First-principles data

[r2SCAN] Zr2Ir in I4/mcm, (211) surface: surface energy per unit area = 1.89 J m-2